Computed values

DD-PBE0 on HSE06 geometries predicts that F on O's site next to F on O's site in alpha-Al2O3 (space group R-3c) (charge +1, spin 1/2, about C2 symmetry, nucleus: O with 4 Al at 1.80 to 1.99 Å, 1.8 Å from the atom with the most spin, mean of 2 alike, the lower in isotropic coupling's size of 2 such) (remark: this charge is never the stable one) has a Fermi contact hyperfine coupling a_iso of ¹⁷O of -8.44 MHz, an axial component of the ¹⁷O hyperfine tensor, (A∥ − A_iso)/2 of -0.92 MHz, an oxygen-17 quadrupole coupling constant (QCC) of 2.19 MHz and a spin density integrated over the atom's Voronoi cell of 0.004 electrons.

r2SCAN predicts that Al on Ga's site next to a vacancy of Ga in wurtzite GaN (space group P63mc) (charge -2, C1 symmetry, further mode above the host's phonon bands: the 2nd highest of 4, largest on an N with 3 Ga as neighbours) has a harm. freq. of 781 cm^-1.

RPBE//r2SCAN+rVV10 predicts that the reaction YI* + F* + HI(g) → YI2* + HF(g) at a top Y atom (originally bonded to 3 O and 3 F) on fluorinated bixbyite Y2O3(111), with 3.1 F per nm² (1.94 nm² cell) (remark: not checked against measurements; a state may be metastable) has a reaction energy for uptake of the ligand of 0.57 eV.

r2SCAN predicts that cubic SrTiO3 (Pm-3m) with F on 4.17% of the O sites (2.1×10²¹ cm⁻³) (periodic array of neutral dopants, at the undoped r2SCAN lattice, no spin-orbit coupling) (remark: not checked against measurements; forms that distort the whole host were lower) has a penetration of the Fermi level into the conduction band of the impurity-free host with as many electrons in a uniform positive background of 0.227 eV.